According to r2SCAN, tetragonal NbCd8Zn7Si16P32 [I-4, tetragonal] has a G of 46 GPa and a tensile modulus of 118 GPa.
According to r2SCAN, monoclinic Ba2Mg3Si4 [C2/m, monoclinic] has a G of 42 GPa and a tensile modulus of 100 GPa.
According to r2SCAN+U, clinopyroxene CaMnGe2O6 has a G of 47 GPa and a tensile modulus of 122 GPa.
According to r2SCAN, orthorhombic SrRh2B2 [Fddd, orthorhombic] has a G of 63 GPa and a tensile modulus of 166 GPa.